Simulation summary

MoPt₂ in I4/mmm, keeping the TaPt₂ lattice | GGA-PBEsol (remark: doubtful: the average over energy may be far from the value at the Fermi level itself, and can even change the other way) | average DOS within approximately ±0.2 eV of the Fermi level 0.809 states/eV per atom
Ni₂SnSb in P6̄m2 | GGA-PBEsol | average DOS within approximately ±0.2 eV of the Fermi level 0.489 states/eV per atom | ⟨v_F⟩ 6.592 10⁵ m/s | direction-averaged ω_p 6.270 eV | free-carrier plasma energy in the ab plane 6.905 eV | c-axis Drude plasma frequency 4.752 eV | orientationally averaged ρλ figure of merit 9.592 10⁻¹⁶ Ω m²